Calculated properties

Compound & Symmetry & Case & Theory & Remark & Result \\
\hline
tetragonal Pd3MnS4 & P42/m, tetragonal & - & MACE-MPA-0 (machine-learned potential) & - & heat of formation -0.41 eV atom⁻¹ \\
orthorhombic Bi2OS2 & Cmme, orthorhombic & Sb_S (4-fold site), 1 out of 12 & LDA & doubtful: it includes the strain energy of another functional's geometry & substitutional energy 2.05 eV \\
rhombohedral Ba2Pt2Al & R-3m, rhombohedral & (10-10) surface, 7.5 Å slab & SCAN+rVV10 & - & work function φ 2.91 eV \\
trigonal Pt3Pd2Zn4 & P-3m1, trigonal & neutral v_Pd, cell size N_atoms = 36 & r²SCAN+SOC & - & mean density of states in a window of roughly ±0.4 eV centred on EF 0.314 states/eV per atom \\
monoclinic MgZnSi2O6 & C2/c, monoclinic & (001) surface, 7.4 Å slab & N12 & - & calculated minimum direct band gap 2.861 eV \\
hexagonal Mn3Sn & P63/mmc, hexagonal & (0001) surface, 8.5 Å slab & r2SCAN & - & net magnetization 2.45 μB per atom \\
trigonal NaMgCuF6 & P312, trigonal & neutral H_i, cell size N_atoms = 27 & r2SCAN & - & largest displacement magnitude among host-lattice atoms 0.455 Å \\
rhombohedral Cs2K2ZnSb2 & R-3m, rhombohedral & - & PBEsol & - & volume per atom 45.7 A^3/atom \\
monoclinic Ag10In3SnSb2 & Pm, monoclinic & neutral v_In (next to 10 Ag and 2 Sb), 32-atom supercell, elemental reference states & PBEsol & - & ΔEf 0.85 eV \\
monoclinic Ti6C5F & C2/m, monoclinic & N_C (site 2 of 3), 1 out of 20 & HISS & - & mean density of states in a window of roughly ±0.4 eV centred on EF 0.237 states/eV per atom \\
monoclinic Ti4CoPt3Si4 & Pm, monoclinic & neutral v_Ti (next to 1 Co, 5 Pt, 5 Si and 4 Ti), cell size N_atoms = 24 & BEEF-vdW & - & mean density of states in a window of roughly ±0.4 eV centred on EF 0.697 states/eV per atom \\
monoclinic Zn3SnSi2O9 & C2, monoclinic & - & LMBJ & doubtful & hole effective mass (harmonic mean over directions) 2.362 mₑ \\
wolframite-type zinc molybdenum oxide & - & Se_Mo, 1 out of 4 & r²SCAN+rVV10 & - & substitutional energy 6.56 eV \\
hexagonal Zr3AlN2 & P63/mmc, hexagonal & - & AM05 & - & mean density of states in a window of roughly ±0.4 eV centred on EF 0.451 states/eV per atom \\
Hf2Mo2C3 & C2/m & (001) surface, 15.6 Å film & HSE06 & - & work function φ 3.91 eV \\
cubic HgTl & Pm-3m, cubic & (110) surface, 10.6 Å slab & HSE06 & doubtful & work function φ 3.72 eV \\